PBEsol predicts that ScTaP2 (space group P-3m1) has an electronic density of states near the Fermi level (within about 0.2 eV) of 0.323 states/eV per atom.